Simulation summary

Calculations on cerium at the tantalum position in ferroelectric LiTaO3 (R3c, #161) with DD-RSH-CAM yield a shortest Ce–O separation, defect charge +3 of 2.09 Å, an off-center distance of the Ce dopant, charge state +3 of 0.19 Å, a shortest Ce–O separation, defect charge +1 of 2.07 Å, an off-center distance of the Ce dopant, charge state +1 of 0.15 Å, a shortest Ce–O separation, defect charge -1 of 2.12 Å and an off-center distance of the Ce dopant, charge state -1 of 0.03 Å.
With r²SCAN+rVV10 on rev-vdW-DF2 geometries, we obtain for an ordered monolayer of the carboxylic acid C5H10O2 (R-COOH → RCOO* + H*, R = butyl, H* on a surface anion) on clean rutile TiO2(110) (5.23 molecules per nm², 2 per cell) (remark: not checked against measurements; sensitive to the slab's thickness; not every molecule is bonded to the surface; protons moved, so the layer isn't quite the equation's product) a ΔE_rxn per molecule (vs uncoated surface + gas, negative if favourable) of -1.71 eV.
Calculations on a carbon–nitrogen defect pair (C_Ge–N_Ge) in Ge-I (at the measured lattice, charge -2, spin 1/2, about C1 symmetry, nucleus: Ge with 3 Ge at 2.49 to 2.54 Å, 3.22 Å from the atom with the most spin) with r²SCAN on HSE06 geometries (remark: probably depends on the cell's size) yield a net unpaired spin inside the atomic Voronoi polyhedron of 0.127 electrons.
Calculations on F on O's site next to F on O's site in cubic Sc2O3 (Ia-3) (charge -2, atom: Sc with 4 O at 2.05 to 2.27 Å and 1 F at 2.13 Å, 1.9 Å from the defect) with HSE06 ΔSCF on r²SCAN geometries (remark: such values missed their lab check, which had only other elements) yield a Sc 2p core-level shift relative to the same site in the perfect crystal of -3.68 eV and a Sc 2p core-level shift with respect to the site-averaged pristine bulk value of -3.71 eV.
With LC-ωPBE-D3(BJ)/SMD//B3LYP-D4, we obtain for SiF3-OSiH3 + NH2OH(aq) (Si–O cleavage, attack via the etchant's O, SiO2 cluster model) (3 further explicit waters, etchant at 1 mol/L, an alternative to the lowest path found, associative path) (remark: this method missed its lab check) an effective activation Gibbs energy at 25 °C (maximum rise above the lowest preceding minimum, reactants included) of 47.6 kJ/mol.
Calculations on 2H-MoTe2 (P63/mmc) with Ta on 2% of the Mo sites (2.6×10²⁰ cm⁻³) (bulk layered crystal, periodic array of neutral dopants, at the undoped r2SCAN+rVV10 lattice, no spin-orbit coupling) with r²SCAN on r²SCAN+rVV10 geometries (remark: not checked against measurements) yield a free-hole count per dopant of 1.
With r²SCAN+rVV10, we obtain for the reaction In-O + NH3 → In-NH2 + H-O of one molecule with one In-O bond in amorphous phase of InGaZnO4 (at one 2.14 Å bond picked as typical, with the attacked In bonded to 6 O, and the leaving O to 1 Ga and 2 In at angles of 120° and 131° to the bond, with the molecule beside it, before it reacts) (remark: a learned potential made the glass; other bonds change too) an attacked-In Bader charge of 1.94 e, a Bader charge of the leaving oxygen of -1.29 e, a Bader charge of the molecule-derived N of -1.33 e and a Bader effective charge of the H atom that undergoes transfer of 0.43 e.
With PW6B95-D3(BJ)//ωB97X-D3(BJ), we obtain for the gas-phase abstraction Ru(EtCp)(dmpd) + F → Ru(cyclo[C(CHCH3)CHCHCHCH])(dmpd) + HF (dmpd: 2,4-dimethylpentadienyl) (remark: the same calculation in ωB97M-V missed its lab check on transition metals' reaction enthalpies) an enthalpy change of the reaction at 298 K of -190.7 kJ/mol.
Calculations on the band of the bend of OH bonded to Al (the higher in wavenumber of 2 such; one mode per cell) at the reacting site before the step Al-O-H* + Hf(NMe2)4 → Al-O-Hf(NMe2)3* + HNMe2 (earlier: AlMe3 monomer binds at O-H and loses Me as CH4, then H2O replaces the grafted group's Me with OH, releasing CH4 (twice)) on α-cristobalite SiO2(101) with 4.9 single silanols per nm² (1.6 nm² cell) with rev-vdW-DF2 (remark: such values missed their lab check in r2SCAN+rVV10; less sure, as it couples to atoms that were held) yield a harmonic frequency ω of 688 1/cm.
With CCSD(T) with measured sublimation enthalpies, we obtain for the reaction 7/5 WO2Cl2(g) + 4/5 SiH(CH3)3(g) → W(s) + 2/5 WOCl3(g) + 4/5 SiCl2(g) + 12/5 CO(g) + 4 H2(g) a 298 K reaction enthalpy of 5.38 eV.
With r²SCAN+rVV10, we obtain for interstitial Mn in rock-salt PbSe (Fm-3m) a Bader charge of the Mn atom in charge state +2 of 1.02 e.
With HSE06 (relaxed in HSE06), we obtain for interstitial H in amorphous In-Ga-Sn-O with an In:Ga:Sn atomic ratio of 4:1:1 (remark: a learned potential made the glass; not checked against measurements; the RPA puts such levels lower in energy; some of its traps are shallow in r2SCAN, and may ionise in a larger cell) a standard deviation over samples of the +1/-1 occupancy level, each charge at its most stable site of 0.25 eV.
With r2SCAN meta-GGA, we obtain for the [1-100] symmetric tilt grain boundary with (11-21) boundary plane in hcp Ti (pulled along its normal at 0 K with the lateral lattice held, 36-site bicrystal 5.1 Å across at its narrowest with boundaries 13 Å apart, 450 eV cutoff, strain counted from the clean bicrystal's length, tension positive) (remark: a lower structure of the boundary may exist; the cell's two boundaries interact) a normal stress σn (ε = 30%) of 17.9 GPa and a normal stress σn (ε = 33%) of 18.4 GPa.
With GGA-PBEsol, we obtain for randomly located nitrogen interstitial defects (N_i) in Co (P6_3/mmc, #194) (12.0 per 100 lattice sites, begun with parallel moments) a N(EF) of 0.97 states/(eV atom).
With HSE06 hybrid DFT, we obtain for a carbon–vacancy defect pair (C_As–V_As) in zinc-blende GaAs (net spin 1 μB at charge +1 and 0 μB at charge 0) (remark: one charge is never the lowest (negative U); other motions may carry the capture; one vibration describes it poorly; from an extrapolated curve; such barriers missed their lab check, and real ones can be far lower) a Marcus activation energy for electron capture by the defect in charge state +1 of 0.11 eV.
Calculations on Ge (Fd-3m) with V on 1.56% of the Ge sites (6.8×10²⁰ cm⁻³) (periodic array of neutral dopants, at the undoped r2SCAN lattice, no spin-orbit coupling, conduction band edge taken at L) with HSE06 on r²SCAN geometries (remark: not checked against measurements) yield a position of the Γ conduction-band minimum relative to Ec before doping of -0.042 eV, a doping-induced change in the conduction valley offset EΓ − Ec of 0.020 eV and a height of the valley at 0.81 of the Γ-to-X distance above the bottom of the conduction band in the pure host of 0.322 eV.
With r²SCAN on r²SCAN+rVV10 geometries, we obtain for a surface Hf atom (bonded to 6 O, and to Cl of the adsorbate; 1.5 Å below the adsorbate-free surface's top heavy atom) beside intact adsorbed SiH3Cl on hydroxylated monoclinic HfO2(-111) surface (2.3 terminal OH/nm², 2.3 bridging OH/nm²) (coverage 0.76 per nm²) (remark: partly dissociated, with a bond stretched by over 18%; at best metastable, as a reacted form is lower) an initial-state Bader charge of Hf (no core hole) of 2.63 e and a Bader charge of Hf with the core hole (hole charge included) of 2.75 e.
Calculations on gallium at the silicon position in IrSi (Pnma, #62) (rich limits set by the pure elements or spontaneous vacancies, ignoring other compounds) with PBEsol on r²SCAN geometries (remark: not checked against measurements) yield a heat of solution of bulk gallium at the Ir-rich limit of -0.58 eV and a heat of solution of bulk gallium at the Si-rich limit of 0.88 eV.
With r²SCAN+rVV10, we obtain for an antiparallel bilayer of CdI2-type ZnBr2 on ZrS2 with AbC BaC stacking (sites lettered from the bottom, anions in capitals, strained to a common lattice) (remark: not checked against measurements) an energy measured from that of the AbC AcB stacking sequence of 9.27 meV per unit cell, a d_int (distance between the layers' facing atomic planes) of 3.215 Å, a change in electrostatic potential from the bottom vacuum to the top vacuum of 66.8 mV, a rigid-layer shear mode frequency of 13.3 1/cm, a layer-breathing mode (LBM) frequency for rigid layers of 32.9 1/cm and a net number of electrons transferred per unit area from the lower layer to the upper layer of -1.80 ×10¹² cm⁻².
With HSE06 hybrid DFT, we obtain for a sulfur–vacancy defect pair (S_As–V_Ga) in CuAu-I ordered In0.5Ga0.5As (P-4m2, #115) (an ordered alloy, in its lowest form at each charge) (remark: not checked against measurements) an acceptor ionization energy (-1/0) of 0.07 eV, a ∂(ε(0/-1) − E_VBM)/∂P of -40 meV/GPa and a d(EC − ET)/dp, 0/-1 level of 144 meV/GPa.
Calculations on the reaction H2Se(g) → SeH* + H* (dissociative adsorption; SeH goes to the Ga atom and H to the P atom) at two bonded surface atoms (bare Ga and bare P) on clean GaP(110) (1.25 nm² cell) with HSE06-D3(BJ)//r²SCAN+rVV10 (remark: not checked against measurements) yield a ΔE_ads of the pre-reaction complex (negative when bound) of -1.11 eV and a reaction energy relative to the separated reactants of -1.57 eV.
With rev-vdW-DF2, we obtain for an ordered monolayer of the phosphonic acid C2H7O3P (R-PO(OH)2 → RPO3H* + ½ H2, R = ethyl) on bare (111)-oriented platinum surface (3.75 molecules per nm², 1 per cell) (remark: not checked against measurements) a ΔE_rxn per molecule (vs uncoated surface + gas, negative if favourable) of -0.97 eV, an area-normalised energy of reaction between the uncoated substrate and the vapour (negative when exothermic) of -3.6 eV/nm² and a substrate work function before coating of 5.98 eV.
Calculations on a free-standing 1.32 nm diameter [001] nanowire of ZrSi2 (Cmcm) (30 atoms per repeat, as Zr10Si20) with PBEsol on rescaled r²SCAN geometries (remark: this method missed its lab check on elements' work functions) yield a workfunction ϕ of 3.75 eV.
Calculations on transition state 2 for aqueous-phase rupture of the Si–O bond by F⁻ in a SiF3-OSi(OH)3 cluster representing SiO2 (6 further explicit waters, etchant at 1 mol/L, associative path; at this point: Si-O forms) with ωB97M-V/SMD//B3LYP-D4 yield a Si-O WBO (bond to leaving group) of 0.66, a partial charge on the central Si from IAO population analysis of 2.03 e, a net atomic charge of the leaving O from IAO population analysis of -1.03 e and a Wiberg bond order of the Si–O bond being formed of 0.06.